Si0.25Ge0.75(001)-2×1:H (termination intact outside the reaction site), band of the twist of BH2 bonded to two Si (mixed with the wag of H bonded to B and Si; one mode per cell) at the reacting site after the step B2H6(g) → BH3* + BH3(g) (at the two atoms of one dimer (bare Si and bare Si)), 2.5 nm² supercell
functional: GGA-PBEsol
remark: the product may have lower forms
harmonic wavenumber: 891 cm-1

OH-terminated α-cristobalite SiO2(101) with 4.9 single Si-OH groups per nm², band of the antisymmetric C-H stretch of CH3 bonded to C (4 modes per cell) at the reacting site after the step O-SiMe3* + AlMe2(OiPr) → O-AlMe(OiPr)* + SiMe4 (earlier: SiMe3(NMe2) binds at O-H and loses NMe2 as HNMe2), 1.6 nm² supercell
functional: GGA-PBEsol
remark: such values missed their lab check in r2SCAN+rVV10; the product may have lower forms
harmonic wavenumber (intensity-weighted mean): 3033 cm-1

ordered Hf0.5Zr0.5O2 (Pc), C–Ga defect pair (C_O–Ga_Hf), polar orthorhombic phase, Hf and Zr in alternate (001) planes, charge +3, at a 3-fold site of O, C1 symmetry, local vibrational mode: the 4th highest of 4
functional: r²SCAN
remark: its lab check passed, but had no case like this; the structure may be metastable in r2SCAN; may lie within the host's longitudinal optical band
harmonic wavenumber: 809 cm-1
harmonic wavenumber (¹³C in place of ¹²C at the defect's C): 805 cm-1

bare AlN(10-10), band of the C-H stretch of CH3 bonded to N (the highest in wavenumber of 6 such; one mode per cell) at the reacting site after the step Hf(NMe2)4 → Hf(NMe2)3* + NMe2*, 0.9 nm² cell
functional: rev-vdW-DF2
remark: the product may have lower forms
harmonic wavenumber: 3122 cm-1

bare Mo(110), band of the rock of CH3 bonded to Si (mixed with the rock of CH3 bonded to Mo and Si; the higher in wavenumber of 2 such; one mode per cell) at the reacting site after the step SiMe3(NMe2) → SiMe3* + NMe2*, 1.1 nm² cell
functional: r2SCAN+rVV10
remark: such values missed their lab check in r2SCAN+rVV10; the product may have lower forms
harmonic wavenumber: 819 cm-1
harmonic wavenumber with D in place of H: 655 cm-1

InGaZnO4 (P2/m), Al on Ga's site next to a vacancy of Ga, Ga and Zn ordered in rows, charge -3, C1 symmetry, local vibrational mode: the highest of 2 found about its light atoms, mainly a stretch of O-Al
functional: r²SCAN
remark: its lab check passed, but had no case like this
harmonic wavenumber: 819 cm-1
harmonic wavenumber (¹⁸O in place of ¹⁶O at an O 1.75 Å from the defect's Al): 789 cm-1

beta-Ga2O3 (C2/m), In on Ga's site next to Si on Ga's site, charge +1, at a 6-fold site of Ga and a 4-fold site of Ga, C1 symmetry, local vibrational mode: the 3rd highest of 4, mainly a stretch of O-Si
functional: RPBE at r2SCAN's lattice
remark: its lab check passed, but had no case like this
harmonic wavenumber: 849 cm-1

Si(110) with adsorbed H covering the rest of the surface, band of the Si-H stretch of SiH bonded to Ge and two Si (one mode per cell) beside the reacting site before the step Si2H6(g) → Si2H5* + H* (at two bonded surface atoms (bare Ge and bare Ge)), 1.3 nm² supercell
functional: GGA-PBEsol
harmonic wavenumber: 2061 cm-1

(0001)-oriented β-Si3N4 with 6.0 NH2 and 6.0 NH surface species per nm², band of the bend of SiH bonded to two Cl and N (mixed with the symmetric Si-N stretch of NH bonded to two Si; skeletal bend at SiH bonded to two Cl and N; the lower in wavenumber of 2 such; one mode per cell) at the reacting site after the step N-H* + SiHCl3 → N-SiHCl2* + HCl, 1.5 nm² supercell
functional: rev-vdW-DF2
remark: such values missed their lab check in r2SCAN+rVV10; the product may have lower forms
harmonic wavenumber: 771 cm-1

wurtzite GaN (P63mc), As on N's site next to B on Ga's site, charge +4, C1 symmetry, local vibrational mode: the 4th highest of 5 found about its light atoms, in a phonon gap
functional: r²SCAN
remark: its lab check passed, but had no case like this; further local modes may be missing
harmonic wavenumber: 404 cm-1
harmonic wavenumber (¹⁰B in place of ¹¹B at the defect's B): 409 cm-1
harmonic wavenumber (¹⁵N in place of ¹⁴N at an N 1.47 Å from the defect's B): 397 cm-1

α-alumina, substitutional Be impurity at the Al site (Be_Al), charge 0, C1 but nearly C3 symmetry, local vibrational mode: the only one
functional: r²SCAN
remark: its lab check passed, but had no case like this; a nearby empty level may soften the modes too much; may lie within the host's longitudinal optical band
harmonic wavenumber: 899 cm-1
harmonic wavenumber (¹⁸O in place of ¹⁶O at an O 1.59 Å from the defect's Be): 893 cm-1

zinc-blende GaAs (F-43m), B on Ga's site next to Cu on Ga's site, charge -1, Cs symmetry, local vibrational mode: the 3rd highest of 3
functional: HSE06 at r2SCAN's lattice
harmonic wavenumber (64-site cell, one k-point): 484 cm-1

Ge(001)-(2×1):Cl surface (termination intact outside the sites involved), band of the Ge-H stretch of GeH bonded to three Ge (one mode per cell) at the reacting site after the step SiH4(g) → SiH3* + H* (at the two atoms of one dimer (bare Ge and bare Ge)), 2.6 nm² supercell
functional: r2SCAN+rVV10
remark: the product may have lower forms
harmonic wavenumber: 2097 cm-1
anharmonic wavenumber (Morse estimate): 2016 cm-1
harmonic wavenumber with D in place of H: 1493 cm-1

Ru(0001) + 1/4 ML O (hcp hollows, 2×2), band of the Hf-N stretch of N bonded to two C and Hf (mixed with the torsion of CH3 bonded to N; the lower in wavenumber of 2 such; one mode per cell) at the reacting site after the step Hf(NMe2)4 → Hf(NMe2)3* + NMe2*, 1.0 nm² supercell
functional: rev-vdW-DF2
remark: such values missed their lab check in r2SCAN+rVV10; the product may have lower forms
harmonic wavenumber: 313 cm-1

2H-tungsten diselenide, P–vacancy defect pair (P_Se–V_Se), 2H polytype, at the measured lattice, charge -1, C1 symmetry, local vibrational mode: the 3rd highest of 3
functional: r²SCAN
remark: may lie within the host's longitudinal optical band
harmonic wavenumber: 321 cm-1

alpha-tin monoxide, N–vacancy defect pair (N_O–V_O), charge -1, C1 but nearly C2 symmetry, local vibrational mode: the only one
functional: PBEsol at r2SCAN's lattice
remark: its lab check passed, but had no case like this; may lie within the host's longitudinal optical band
harmonic wavenumber: 543 cm-1

4H-SiC (P63mc), Si on C's site next to Si on C's site, 4H polytype, charge +1, Cs symmetry, local vibrational mode: the 3rd highest of 3, in a phonon gap
functional: RPBE at r2SCAN's lattice
remark: its lab check passed, but had no case like this
harmonic wavenumber: 637 cm-1

MgO(111) hydroxylated to 13.1 bridging OH per nm², band of the symmetric C-H stretch of CH3 bonded to N (one mode per cell) at the reacting site after the step O-H* + Hf(NMe2)4 → O-Hf(NMe2)3* + HNMe2, 0.9 nm² supercell
functional: rev-vdW-DF2
remark: such values missed their lab check in r2SCAN+rVV10; the product may have lower forms
harmonic wavenumber: 2828 cm-1

zinc-blende ZnS(110), with one H2S for each top Zn, a third of them split into SH and H, band of the rock of SH2 bonded to Zn (mixed with the wag of SH2 bonded to Zn; the higher in wavenumber of 2 such; one mode per cell) at the reacting site after the step S-H* + HfCl4 → S-HfCl3* + HCl, 1.2 nm² cell
functional: GGA-PBEsol
remark: the product may have lower forms
harmonic wavenumber: 678 cm-1

hydroxylated h-La2O3(0001) (10.0 OH nm⁻²), band of the bend of OH bonded to three La (the 3rd highest in wavenumber of 3 such; 2 modes per cell) at the reacting site after the step O-HfCl3* + H2O → O-HfCl2(OH)* + HCl (earlier: HfCl4 binds at O-H and loses Cl as HCl), 1.2 nm² supercell
functional: rev-vdW-DF2
remark: such values missed their lab check in r2SCAN+rVV10; one of several forms of this termination; the product may have lower forms; less sure, as it couples to atoms that were held
harmonic wavenumber (intensity-weighted mean): 595 cm-1

cubic boron arsenide, substitutional C impurity at the As site (C_As), charge -1, Td symmetry, local vibrational mode: the highest of 4, 3-fold degenerate
functional: RPBE at r2SCAN's lattice
remark: may lie within the host's longitudinal optical band
harmonic wavenumber (64-site cell, one k-point): 734 cm-1

zirconium silicate (I41/amd), F–H defect pair (F_O–H_i), charge 0, C1 symmetry, local vibrational mode: the 2nd highest of 4, a bend or wag of H across its bond to Si
functional: HSE06 at r2SCAN's lattice
harmonic wavenumber: 1366 cm-1

bare iridium (111) substrate, band of the bend of CH bonded to two C and Ir (mixed with the bend of CH bonded to two C and Pt; the 2nd highest in wavenumber of 6 such; one mode per cell) at the reacting site after the step Pt(MeCp)Me3 → Pt(MeCp)Me2* + Me*, 1.0 nm² supercell
functional: r2SCAN+rVV10
remark: such values missed their lab check in r2SCAN+rVV10; other bonds also changed, which the equation doesn't show; the product may have lower forms
harmonic wavenumber: 1229 cm-1

gallium antimonide-I, Si–vacancy defect pair (Si_Sb–V_Sb), charge +2, Cs symmetry, local vibrational mode: the 3rd highest of 3, mainly a stretch of Ga-Si
functional: RPBE at r2SCAN's lattice
harmonic wavenumber (64-site cell, one k-point): 322 cm-1